formula & symmetry & method & formation energy [eV per atom] & measured \\
\hline
Ga & Fm-3m & r²SCAN & 0.14 & - \\
SnTaSe2 & P63/mmc & rev-vdW-DF2 & -0.65 & - \\
inverse perovskite Ti$_3$InN & - & r²SCAN+rVV10 & -1.02 & - \\
tetragonal CaSnTe$_2$ & P4/mmm & r²SCAN+rVV10 & -1.09 & - \\
orthorhombic FeZn$_3$ & Pmmn & r²SCAN & 0.06 & - \\
orthorhombic KTlSe & Pnma & r²SCAN+rVV10 & -0.88 & - \\
hexagonal Fe$_3$ZnSn$_2$ & P6/mmm & r²SCAN & 0.10 & - \\
TeS2 & P-3m1 & HSE06+D3 & 0.13 & - \\
orthorhombic lead sulphide & Pnma & HSE06+D3 & -0.59 & PbS (Fm-3m): formation enthalpy = -100.4 kJ/mol, or -0.5203 eV/atom (298 K) \\
tetragonal TiNiCu$_2$ & I4/mmm & r²SCAN & -0.18 & - \\
orthorhombic HgCdAs$_2$P$_2$ & C222$_1$ & r²SCAN+rVV10 & -0.05 & - \\
hexagonal Ta$_5$As$_4$Se & P$\bar{6}$m2 & GGA-PBEsol & -0.59 & - \\
monoclinic Rb$_{22}$Ca$_5$O$_{16}$ & Pm & r²SCAN & -1.51 & - \\
tetragonal Hg$_2$AsF$_6$ & I4/mmm & r²SCAN+rVV10 & -1.74 & - \\
In5Ta5O4(CN2)F20 & P4mm & HSE & -2.63 & - \\
monoclinic IrAl$_4$ & C2/m & r²SCAN & -0.54 & - \\